Within DFT-PBEsol, a 6-atom Zn cluster on monolayer h-BN (unreacted with the surface) (remark: the same calculation in r2SCAN+rVV10 missed its lab check; a larger cell may hold a lower, longer shape) is found to have an energy of the heaped or upright form relative to the flat-lying form of -0.30 eV. Within optB88-vdW//rev-vdW-DF2, dissociation of adsorbed Si3H8 into SiH3SiHSiH3* and H* on Si-terminated MoSi2(112) (tetragonal phase) bearing 4.0 N(CH3)2 per nm² (surface cell area 1.24 nm²) (remark: the same calculation in rev-vdW-DF2 missed its lab check on clean surfaces' barriers) is found to have a barrier height from the adsorbed reactant to the transition state of 1.26 eV, an activation barrier for the back reaction starting from separately adsorbed products of 1.33 eV, an energy of the activated complex relative to the reactant in the gas phase of 0.65 eV and a change in transition-state energy from the clean surface, with both energies relative to the gas of 0.83 eV. the reaction Cu(hfac)2* → Cu(CF3C(O)CC(CF3)O)(hfac)* + H* on Al-terminated θ-CuAl2(001) precovered with 2.7 C2H5 per nm² (1.83 nm² cell, hfac: hexafluoroacetylacetonate) was studied in harmonic transition-state theory on optB88-vdW//rev-vdW-DF2 (remark: the same calculation in rev-vdW-DF2 missed its lab check on clean surfaces' barriers; the surface itself rearranges; it may split as it lands; a lower path, on which other bonds change too, may exist; may be too fast, as any rise to the separated fragments isn't counted; further bonds break past the saddle), where its decadic logarithm of the forward rate coefficient in s⁻¹ at 200 °C equals -15.3, its decadic logarithm of the forward rate coefficient in s⁻¹ at 300 °C equals -10.3 and its decadic logarithm of the forward rate coefficient in s⁻¹ at 400 °C equals -6.8. removal of one neutral N2 fragment from the free Cr(CO)4(N2)⁻ ion to leave Cr(CO)4⁻ was studied in ωB97M-V//ωB97X-D3(BJ) (remark: not checked against measurements), where its energy of dissociation at 0 K equals 0.93 eV. the Σ35 (513)[11-2] symmetric tilt grain boundary in fcc Cu (40-site bicrystal, 4.4 Å wide at its narrowest, GBs every 12 Å, 450 eV basis cutoff, strained along the GB normal at 0 K with lateral lattice constants fixed, ε = 0 at the pristine bicrystal length, positive = tensile) was studied in DFT-r2SCAN, where its stress along the loading direction at 18% strain equals 17.8 GPa, its stress along the loading direction at 21% strain equals 18.7 GPa and its stress along the loading direction at 21.75% strain equals 14.2 GPa. Within DFT-r2SCAN, an O atom (bonded to 2 Ga and 1 Zn; 2.97 Å from the defect) at interstitial H (charge -1; as H on metal; nearest metals Zn at 1.8 Å, In at 2.0 Å, Zn at 2.0 Å, Ga at 3.1 Å and Zn at 3.6 Å) in amorphous mixed oxide of indium, gallium and zinc in the atomic proportions 1:3:2 (remark: such values missed their lab check; a learned potential made the glass; usually not the lowest form at this charge; includes a lasting rearrangement of the glass) is found to have a ¹⁷O quadrupolar coupling constant C_Q of 5.72 MHz and a quadrupolar asymmetry of 0.48. Within r2SCAN with a full core hole, an O atom (neighbours Ga at 1.80 Å (which has 4 O), Zn at 1.92 Å (4 O), Zn at 1.92 Å (4 O)) in reduced-density amorphous InGaZnO4 (ρ = 5.24 g cm⁻³) (no defects, quench #8, broadening = 1 eV, energy calibrated to expt. ZnO peak) (remark: not checked against measurements; a learned potential made the glass) is found to have a maximum cross-section σ_max of the 1st of 4 O K-edge absorption peaks of 0.79 Mb, a X-ray absorption cross-section σ at the 2nd of 4 O K-edge peaks of 0.97 Mb, a σ_peak (O K-edge XAS, peak 3 of 4) of 0.75 Mb and an absolute height of the 4th of 4 oxygen K-edge XAS peaks of 0.54 Mb. An In atom (bonded to 5 O; 2.72 Å from the defect) at an O vacancy (charge 0; the missing O was bonded to 4 In; nearest metals In at 1.8 Å, In at 2.1 Å, In at 2.3 Å, In at 2.7 Å and Ga at 3.7 Å) in amorphous ternary oxide containing indium and gallium in a mole ratio of 2 to 1 was studied in DFT-r2SCAN (remark: such values missed their lab check, which had only other elements; a learned potential made the glass), where its ¹¹⁵In nuclear quadrupole coupling constant (C_Q) equals -385 MHz and its quadrupolar asymmetry equals 0.39. Within DFT-HSE06, a substitutional nickel impurity at the hafnium site in zircon-type hafnium silicate (charge 0, spin 1, about C1 symmetry, nucleus: Hf with 8 O at 2.08 to 2.29 Å, 3.28 Å from the atom with the most spin) (remark: hardly checked against measurements for such a metal; the isotropic part lacks core polarization) is found to have a smallest-magnitude principal value of the ¹⁷⁷Hf hyperfine tensor of -1.34 MHz, a ¹⁷⁷Hf principal hyperfine coupling constant (middle by magnitude) of -1.52 MHz and a ¹⁷⁷Hf principal hyperfine coupling constant (largest in magnitude) of -1.63 MHz. Within RPBE//r2SCAN+rVV10, the reaction O-H* + In(NMe2)3 → O-In(NMe2)2* + HNMe2 (first ligand exchange) on hydroxylated β-Ga2O3(010), with 5.8 terminal OH and 5.8 bridging OH per nm² (1.37 nm² cell) (remark: r2SCAN+rVV10 missed its lab check on barriers; a barrierless path may exist; a more strongly bound state lies off this path) is found to have an Ea (relative to the adsorbed state) of -0.27 eV. The reaction GaMe3 → GaMe2* + Me* (dissociative adsorption) on bare monoclinic ZrO2(-111) (1.33 nm² cell) was studied in rev-vdW-DF2//r2SCAN+rVV10 (remark: r2SCAN+rVV10 missed its lab check on barriers; the saddle may be that of another motion), where its forward barrier from the adsorbed state equals 0.45 eV, its transition-state energy relative to the separated reactants equals -0.78 eV, its reverse activation energy equals 0.09 eV and its overall barrier height, max(Ej − Ei) over all states i and later states j equals 0.45 eV. Within DFT-r2SCAN, an added Nb atom in zirconium diboride (ZrB2) in P6/mmm, No. 191 (B-site kick-out, with the displaced B kept in the cell) is found to have a magnetic moment on the Nb atom of 0 Bohr magnetons, a relaxation volume of 32.4 Å3, a shortest niobium-boron distance of 2.02 Å and a shortest niobium-zirconium distance of 2.52 Å. An interstitial oxygen atom in antimonselite (antimony selenide) was studied in DD-RSH-CAM (remark: a lower state may be missing; this method missed its lab check), where its transition level (2+/0) above Ev equals 0.33 eV, its transition level (2+/0) below Ec equals 1.04 eV, its transition level (0/2-) above Ev equals 0.60 eV and its transition level (0/2-) below Ec equals 0.77 eV. Within optB86b-vdW, a bilayer of PtSSe (S-Pt-Se from the bottom) in AbC BcA stacking (stacking order: bottom → top, anions: uppercase) (remark: not checked against measurements; sensitive to the choice of valence shells) is found to have an E_rel (reference: AbC AbC stacking) of 49.15 meV per unit cell and a perpendicular distance between facing atomic planes of neighbouring layers of 3.017 Å. A substitutional carbon impurity at the oxygen site neighboring a substitutional silicon impurity at the hafnium site in baddeleyite-type hafnium oxide (at the O site with 4 Hf neighbors (average distance 2.20 Å), spin moment 1 μB in the +1 charge state and 0 μB in the 0 charge state) was studied in DFT-r2SCAN (remark: it has rearranged away from the named sites; one charge is never the lowest (negative U); this method missed its lab check), where its donor level (+/0) above Ev equals 2.80 eV and its donor ionization energy (+/0) equals 1.78 eV. Within r2SCAN+rVV10, iridium (100) surface, bare before adsorption, with 0.9 × 10¹⁴ F atoms/cm² adsorbed (1.18 nm² surface cell) is found to have a N_broken (back bonds, per cell) of 0. Within PBEsol ΔSCF on r2SCAN+rVV10 geometries, a surface O atom (bonded to 2 Al, and to B of the adsorbate; 0.3 Å above the adsorbate-free surface's top heavy atom) beside the adsorbed product of the step BCl3 → BCl2* + Cl* on pristine (0001) facet of α-phase Al2O3 (at a coverage of 0.73/nm²) (remark: its lab check passed, but had no case like this; the product may have lower forms) is found to have an O 1s core-level binding energy (CLBE, from the surface's pre-adsorption vacuum level, aligned to one measured peak) of 538.61 eV and an O 1s relative binding energy (substrate line set to zero) of 3.15 eV. a single Rh adatom at an A step (with a square microfacet) of Ni(111) was studied in transition-state theory on r2SCAN+rVV10 with RPBE's prefactor (remark: this method missed its lab check on barriers; the prefactor is assumed, and may be tenfold off), where its per-path rate constant for interlayer exchange down the step at 25 °C equals 1.2e+10 s⁻¹ and its per-path rate constant for interlayer exchange down the step at 100 °C equals 3.3e+10 s⁻¹. Within HSE06+rVV10 on r2SCAN+rVV10 geometries, one Re atom on a free-standing 1H-WS2 monolayer with an S tetravacancy, two adjacent sites vacant in both the top and bottom faces (remark: the same calculation in r2SCAN+rVV10 missed its lab check; at its deepest site the atom has taken the place of one W, which it pushed off) is found to have an Eb at the lowest-energy site, relative to the free atom (positive = bound) of 5.07 eV and a ΔE at the most stable site, relative to an adatom on the defect-free sheet of -4.24 eV. The band of the skeletal bend at CH bonded to two C and Ru (mixed with the bend of CH bonded to two C and Ru; skeletal bend at Ru bonded to two C and 9 Ru; the 2nd highest in wavenumber of 3 such; one mode per cell) at the reacting site after the step RuCp2 → Ru(C5H5)* + C5H5* on clean Ru(0001) (cell area 1.0 nm²) was studied in rev-vdW-DF2 (remark: such values missed their lab check in r2SCAN+rVV10; the product may have lower forms), where its harmonic wavenumber equals 744 1/cm. The 11 O atoms (those within 4 Å of the defect) at an O vacancy (charge +2; the missing O was bonded to 3 In and 1 Zn; nearest metals In at 2.3 Å, In at 2.3 Å, Zn at 2.5 Å, In at 2.5 Å and Ga at 3.4 Å) in amorphous In-Ga-Zn oxide (In:Ga:Zn = 3:2:1) was studied in DFT-r2SCAN (remark: not checked against measurements; a learned potential made the glass; includes a lasting rearrangement of the glass; without the cell's charged background, about 0.2 eV higher per unit of positive charge), where its mean initial-state chemical shift in O 1s binding energy with respect to the same sites in the defect-free host equals 0.11 eV. Al(CH3CH(CH2)CH3)Cl* decomposition to Al(CH3CH(CH2)CH3)* + Cl* on the aluminum-terminated (10-11) surface of Ni2Al3 was studied in optB88-vdW//rev-vdW-DF2 (remark: the same calculation in rev-vdW-DF2 missed its lab check), where its barrier height from the adsorbed reactant to the transition state equals 0.02 eV. Within DFT-r2SCAN, interstitial C in VSi2 in P6222 (remark: not checked against measurements) is found to have a formation energy relative to the most stable C site in the extreme Si-rich limit, where a native defect has zero formation energy of 0.92 eV. Within DFT-r2SCAN, an interstitial chlorine atom in YAG (YAG) in Ia-3d, No. 230 (remark: the guest may have taken a host atom's site) is found to have a net atomic charge of Cl from Bader analysis, defect charge state +2 of -0.70 e, a net atomic charge of Cl from Bader analysis, defect charge state +1 of -0.84 e and a net atomic charge of Cl from Bader analysis, defect charge state 0 of -0.85 e.